Calculated properties

Task: estimate the harmonic transition-state theory on rev-vdW-DF2 result for N₂O(ads) → N₂(ads) + O(ads) on chd-precovered (1.9 nm⁻²) Ru(0001) (1.59 nm² cell, chd: 1,3-cyclohexadiene) (remark: this method missed its lab check on clean surfaces' barriers).
Answer: log₁₀ of the forward rate constant kf (s⁻¹) at 200 °C 11.2, log₁₀ of the forward rate constant kf (s⁻¹) at 300 °C 11.5, log₁₀ of the forward rate constant kf (s⁻¹) at 400 °C 11.8, log10 kb (s⁻¹ per site, unit coverages) at 300 °C -12.0 and log10 γ (reaction probability per gas-phase collision with the surface, no blocking by the layer, 300 °C) 0.0

Task: estimate the harmonic transition-state theory on r²SCAN+rVV10//rev-vdW-DF2 result for cyclo[CCH₂CH₂CHCHCHCH₂CH](ads) + O(ads) → cyclo[CCH₂CH₂CCHCH₂CHCH](ads) + OH(ads) on Ir(100) (remark: the same calculation in rev-vdW-DF2 missed its lab check on barriers).
Answer: log10 of the forward rate coefficient in s⁻¹ per surface site at 200 °C, for unit coverages of the reactants 5.7, log10 of the forward rate coefficient in s⁻¹ per surface site at 300 °C, for unit coverages of the reactants 6.9, log10 of the forward rate coefficient in s⁻¹ per surface site at 400 °C, for unit coverages of the reactants 7.7 and log10 kb (s⁻¹ per site, unit coverages) at 300 °C 1.6

Task: estimate the harmonic transition-state theory on optB88-vdW//rev-vdW-DF2 result for the reaction RhCl(CO)2* → Rh(CO)2* + Cl* on Rh(211) precovered with 5.6 Cl per nm² (1.07 nm² cell) (remark: the same calculation in rev-vdW-DF2 missed its lab check on clean surfaces' barriers; the layer rearranges into a higher form than its reference, and a lower one may exist; no saddle, and the path may rise further; may be too fast, as any rise to the separated fragments isn't counted).
Answer: log₁₀ of the forward rate constant kf (s⁻¹) at 200 °C 9.6, log₁₀ of the forward rate constant kf (s⁻¹) at 300 °C 10.1 and log₁₀ of the forward rate constant kf (s⁻¹) at 400 °C 10.5

Task: estimate the harmonic transition-state theory on rev-vdW-DF2 result for the reaction N2H4* → 2 NH2* on Mo(110) precovered with 2.9 (CH3)3CN per nm² (1.75 nm² cell) (remark: this method missed its lab check on clean surfaces' barriers).
Answer: log₁₀ of the forward rate constant kf (s⁻¹) at 200 °C 10.3, log₁₀ of the forward rate constant kf (s⁻¹) at 300 °C 10.8, log₁₀ of the forward rate constant kf (s⁻¹) at 400 °C 11.2 and log10 kb (s⁻¹ per site, unit coverages) at 300 °C -15.1

Task: estimate the harmonic transition-state theory on RPBE//rev-vdW-DF2 result for the reaction SiFI3* → SiI3* + F* on Co/Si-terminated CoSi2(110) (remark: the path may rise further; only an estimate, as no saddle converged; further bonds break past the saddle; the reactant is unbound in this method, so this means little).
Answer: log₁₀ of the forward rate constant kf (s⁻¹) at 200 °C 12.3, log₁₀ of the forward rate constant kf (s⁻¹) at 300 °C 12.3 and log₁₀ of the forward rate constant kf (s⁻¹) at 400 °C 12.3

Task: estimate the harmonic transition-state theory on r²SCAN+rVV10//rev-vdW-DF2 result for the reaction Ni(CH2CHCH2)(Cp)* → Ni(CH2CHCH2)* + (Cp)* on Al/Ni-terminated NiAl(110) precovered with 12.8 Al per nm² (0.94 nm² cell) (remark: the same calculation in rev-vdW-DF2 missed its lab check on clean surfaces' barriers; the surface itself rearranges; the barrier may be far too high, as the path may not begin at the reactant's lowest pose; the saddle has no imaginary mode on a rigid slab; DFT didn't follow the whole path).
Answer: log₁₀ of the forward rate constant kf (s⁻¹) at 200 °C -0.5, log₁₀ of the forward rate constant kf (s⁻¹) at 300 °C 1.7, log₁₀ of the forward rate constant kf (s⁻¹) at 400 °C 3.2 and log10 kb (s⁻¹ per site, unit coverages) at 300 °C -9.1

Task: estimate the harmonic transition-state theory on rev-vdW-DF2 result for I elimination from SiI₃N(C(CH₃)(NCH(CH₃)₂))(CH(CH₃)₂)* on Ni/Si-terminated NiSi(010), lattice axes ordered b < a < c, yielding SiI₂N(C(CH₃)(NCH(CH₃)₂))(CH(CH₃)₂)* + I* (remark: this method missed its lab check on barriers; the surface itself rearranges; a lower, chelated state may have been missed).
Answer: log₁₀ of the forward rate constant kf (s⁻¹) at 200 °C 9.6, log₁₀ of the forward rate constant kf (s⁻¹) at 300 °C 9.9 and log₁₀ of the forward rate constant kf (s⁻¹) at 400 °C 10.1

Q: What does harmonic transition-state theory on rev-vdW-DF2 give for the reaction AlH(N(CH3)2)2* → AlH(N(CH3)2)* + N(CH3)2* on Al-terminated Ni2Al3(10-11) (remark: this method missed its lab check on barriers)?
A: The log₁₀ of the forward rate constant kf (s⁻¹) at 200 °C is 6.1, the log₁₀ of the forward rate constant kf (s⁻¹) at 300 °C is 7.4, the log₁₀ of the forward rate constant kf (s⁻¹) at 400 °C is 8.3, the log10 kb (s⁻¹ per site, unit coverages) at 300 °C is 7.9 and the base-10 logarithm of the reactive sticking coefficient at 300 °C is 0.0.

Q: What does harmonic transition-state theory on r²SCAN+rVV10//rev-vdW-DF2 give for the reaction Hf(cyclo[CCHCHCHCH])Cl* → HfCl* + cyclo[CCHCHCHCH]* on Hf/N-terminated HfN(100) (remark: the same calculation in rev-vdW-DF2 missed its lab check on barriers; the saddle is mainly another motion than the bond's breaking)?
A: The log₁₀ of the forward rate constant kf (s⁻¹) at 200 °C is -10.8, the log₁₀ of the forward rate constant kf (s⁻¹) at 300 °C is -6.6, the log₁₀ of the forward rate constant kf (s⁻¹) at 400 °C is -3.6 and the log10 kb (s⁻¹ per site, unit coverages) at 300 °C is 7.8.

Q: What does harmonic transition-state theory on r²SCAN+rVV10//rev-vdW-DF2 give for the reaction SiCH3* → CH3* + Si* on Si-terminated HfSi(210) (axes b < c < a) (remark: the same calculation in rev-vdW-DF2 missed its lab check on barriers)?
A: The log₁₀ of the forward rate constant kf (s⁻¹) at 200 °C is 4.5, the log₁₀ of the forward rate constant kf (s⁻¹) at 300 °C is 5.9, the log₁₀ of the forward rate constant kf (s⁻¹) at 400 °C is 6.8 and the log10 kb (s⁻¹ per site, unit coverages) at 300 °C is 8.4.

Task: estimate the harmonic transition-state theory on rev-vdW-DF2 result for the reaction CHCHCHC* → CHCHC* + CH* on Al/Cu-terminated θ-CuAl₂(101) (remark: this method missed its lab check on barriers).
Answer: log₁₀ of the forward rate constant kf (s⁻¹) at 200 °C -1.9, log₁₀ of the forward rate constant kf (s⁻¹) at 300 °C 0.7, log₁₀ of the forward rate constant kf (s⁻¹) at 400 °C 2.5 and log10 kb (s⁻¹ per site, unit coverages) at 300 °C 3.1

Task: estimate the harmonic transition-state theory on r²SCAN+rVV10//rev-vdW-DF2 result for the reaction Al(CH3CH(CH2)CH3)3* → Al(CH3CH(CH2)CH3)2* + CH3CH(CH2)CH3* on Al/Sc-terminated Al3Sc(111) precovered with 5.4 I per nm² (2.03 nm² cell) (remark: the same calculation in rev-vdW-DF2 missed its lab check on clean surfaces' barriers; the saddle has no imaginary mode on a rigid slab; may be too fast, as any rise to the separated fragments isn't counted).
Answer: log₁₀ of the forward rate constant kf (s⁻¹) at 200 °C 2.1, log₁₀ of the forward rate constant kf (s⁻¹) at 300 °C 3.8 and log₁₀ of the forward rate constant kf (s⁻¹) at 400 °C 5.0